LDA predicts that a freestanding sheet of Hf2Se6Zr in C2/m, no. 12 (2-layer-thick film) (remark: doubtful: it includes the strain energy of another functional's geometry) has a cleavage energy of 0.35 J m⁻². PET-MAD-S 1.6 (machine-learned potential) gives the (11-20) surface of CuInTe2 in P3m1 (4.4 Å film) an E_surf of 0.27 J m⁻². RPBE predicts that orthorhombic NiSi(100) surface in Pnma, no. 62 (5.1 Å thick) (remark: doubtful: it includes the strain energy of another functional's geometry) has an E_surf of 1.98 J m⁻². PBEsol gives a F-on-O substitution (site 3 of 3) in beta-GaInO3 (8.33% F doping) an a of 13.10 Å, a b-axis length of 3.257 Å, a cell parameter along the c axis of 6.068 Å, a mean shortest interatomic distance from the doping site of 1.944 Å and a relative change in mean atomic volume of 2.848 %. PBE gives a Zn-on-Al substitution in calcite-type AlBO3 (1 out of 8) a cell spin magnetic moment of 0.931 μB and a maximum local spin moment of 0.077 μB. r²SCAN predicts that Al2CoCuRu2(100) surface in Cmmm, no. 65 (6.2 Å thick) has a total magnetic moment per atom of 0.50 μB per atom. RPBE predicts that orthorhombic PtSi(100) surface in Pnma, no. 62 (8.5 Å thick) (remark: doubtful: it includes the strain energy of another functional's geometry) has an E_surf of 1.38 J m⁻². PBE gives the (0001) surface of Mo3TlTe3 in P63/m (9.2 Å film) an E_surf of 0.72 J m⁻².